Computed values

RbCu2SbSe4 (P3121, No. 152); r²SCAN; computed minimum direct band gap: 0.15 eV